Calculated properties

TiIrP [No. 216] by r2SCAN meta-GGA → volume 16.0 Å^3/atom